{"formula": "clean ruthenium (0001) surface", "case": "reaction MoO2(acac)2 → C10H13MoO6* + H* (by C-H scission; MoO2(acac)2 = bis(acetylacetonato)dioxomolybdenum), cell footprint 1.57 nm², gas pressure set to 10 Pa", "xc": "transition-state theory on rev-vdW-DF2//r2SCAN+rVV10", "remark": "this method missed its lab check on sticking probabilities; a bond of the adsorbed molecule is much longer than in the gas; a structure isn't fully relaxed", "log10 of the net rate per site in s⁻¹, ignoring competing reactions (150 °C)": 4.2, "log10 of the net rate per site in s⁻¹, ignoring competing reactions (250 °C)": 4.1, "log10 of the net rate per site in s⁻¹, ignoring competing reactions (350 °C)": 4.1, "log10 of the net rate per site in s⁻¹, ignoring competing reactions (450 °C)": 4.0}
{"formula": "clean molybdenum (110) surface", "case": "reaction Ta(NtBu)(NMe2)3 → C10H26N4Ta* + H* (by C-H scission; Ta(NtBu)(NMe2)3 = (tert-butylimido)tris(dimethylamido)tantalum) at a full inhibitor layer of (dimethylamino)trimethylsilane (bound by SiMe3(NMe2) → SiC5H14N* + ½ H2; 2.0 per nm²), cell footprint 1.54 nm², gas pressure set to 10 Pa", "xc": "transition-state theory on rev-vdW-DF2//r2SCAN+rVV10", "remark": "not checked against measurements; a product has no bond to the surface, and might desorb; assumes that the H is carried off; with estimated vibrations", "log10 of the net rate per site in s⁻¹, ignoring competing reactions (150 °C)": -14.7, "log10 of the net rate per site in s⁻¹, ignoring competing reactions (250 °C)": -13.1, "log10 of the net rate per site in s⁻¹, ignoring competing reactions (350 °C)": -11.9}
{"formula": "methylated amorphous SiO2 (a model of SiOCH), with 2.8 Si-CH3 and 1.4 OH per nm²", "case": "reaction CCTBA → Co2(CO)5(C6H10)* + CO (CCTBA = dicobalt hexacarbonyl tert-butylacetylene), 1.45 nm² cell, gas at 10 Pa", "xc": "transition-state theory on HSE06-D3(BJ)//r2SCAN+rVV10", "remark": "r2SCAN+rVV10 missed its lab check on sticking probabilities; from a constrained structure, not a true saddle; its electronic state is in doubt; one patch of a glass that a learned potential made; the slab may have a lower form; with estimated vibrations", "log10 of the net rate per site in s⁻¹, ignoring competing reactions (150 °C)": -10.8, "log10 of the net rate per site in s⁻¹, ignoring competing reactions (250 °C)": -9.4, "log10 of the net rate per site in s⁻¹, ignoring competing reactions (350 °C)": -8.4, "log10 of the net rate per site in s⁻¹, ignoring competing reactions (450 °C)": -7.6}
{"formula": "clean copper (111) surface", "case": "reaction Ru(chd)(CO)3 → Ru(chd)(CO)2* + CO* (Ru(chd)(CO)3 = tricarbonyl(1,3-cyclohexadiene)ruthenium) at a full inhibitor layer of aniline (bound by aniline → C6H6N* + ½ H2; 5.4 per nm²), less one molecule per cell,, cell footprint 1.48 nm², gas pressure set to 10 Pa", "xc": "transition-state theory on r2SCAN+rVV10", "remark": "not checked against measurements; from a constrained structure, not a true saddle; the final products' energy is unknown; with estimated vibrations", "log10 of the net rate per site in s⁻¹, ignoring competing reactions (150 °C)": -33.3, "log10 of the net rate per site in s⁻¹, ignoring competing reactions (250 °C)": -27.3, "log10 of the net rate per site in s⁻¹, ignoring competing reactions (350 °C)": -23.1}
{"formula": "bare Pt(111)", "case": "reaction [C4H9O3P]H* + Hf(NMe2)4 → [C4H9O3P]Hf(NMe2)3* + HNMe2 (Hf(NMe2)4 = tetrakis(dimethylamido)hafnium) at a full inhibitor layer of butylphosphonic acid (bound by BuPO3H2 → PC4H10O3* + ½ H2; 4.8 per nm²), 1.67 nm² cell, gas at 10 Pa", "xc": "transition-state theory on optB88-vdW//r2SCAN+rVV10", "remark": "not checked against measurements; a chelated product may be lower; an upper limit; with estimated vibrations", "log10 of the net rate per site in s⁻¹, ignoring competing reactions (150 °C)": 4.1, "log10 of the net rate per site in s⁻¹, ignoring competing reactions (250 °C)": 4.1, "log10 of the net rate per site in s⁻¹, ignoring competing reactions (350 °C)": 4.0}
{"formula": "W(110) + (2×1)-O(3-fold hollow) at θ = 1/2", "case": "reaction [C6H6N]* + MoO2Cl2 → Cl* + [C6H6N]MoO2Cl at a full inhibitor layer of aniline (bound by aniline → C6H6N* + ½ H2; 3.5 per nm²), cell footprint 1.70 nm², gas pressure set to 10 Pa", "xc": "transition-state theory on r2SCAN+rVV10", "remark": "not checked against measurements; an unconfirmed saddle; with estimated vibrations", "log10 of the net rate per site in s⁻¹, ignoring competing reactions (250 °C)": -11.8, "log10 of the net rate per site in s⁻¹, ignoring competing reactions (400 °C)": -9.4, "log10 of the net rate per site in s⁻¹, ignoring competing reactions (550 °C)": -7.8}
{"formula": "bare noncrystalline HfO2", "case": "reaction [C4H9S]* + Hf(NMe2)4 → NMe2* + [C4H9S]Hf(NMe2)3 (Hf(NMe2)4 = tetrakis(dimethylamido)hafnium) at a full inhibitor layer of butanethiol (bound by BuSH → C4H9S* + H*; 0.8 per nm²), cell footprint 1.19 nm², gas pressure set to 10 Pa", "xc": "transition-state theory on optB88-vdW//r2SCAN+rVV10", "remark": "not checked against measurements; in the adsorbed product the ligand only bridges to the surface; no saddle was found; one patch of a glass that a learned potential made; the products lie above the transition state; with estimated vibrations", "log10 of the net rate per site in s⁻¹, ignoring competing reactions (150 °C)": -16.5, "log10 of the net rate per site in s⁻¹, ignoring competing reactions (250 °C)": -9.1, "log10 of the net rate per site in s⁻¹, ignoring competing reactions (350 °C)": -4.1}
{"formula": "bare (100) face of TiN", "case": "reaction Ru(EtCp)(NC4H4) → C11H12NRu* + H* (by C-H scission, on the surface's metal atoms; Ru(EtCp)(NC4H4) = (ethylcyclopentadienyl)(pyrrolyl)ruthenium) at a full inhibitor layer of acetic acid (bound by AcOH → C2H3O2* + ½ H2; 5.6 per nm²), cell footprint 1.78 nm², gas pressure set to 10 Pa", "xc": "transition-state theory on r2SCAN+rVV10", "remark": "not checked against measurements; from a constrained structure, not a true saddle; its electronic state is in doubt; the final products' energy is unknown; with estimated vibrations", "log10 of the net rate per site in s⁻¹, ignoring competing reactions (150 °C)": -45.1, "log10 of the net rate per site in s⁻¹, ignoring competing reactions (250 °C)": -36.7, "log10 of the net rate per site in s⁻¹, ignoring competing reactions (350 °C)": -30.9}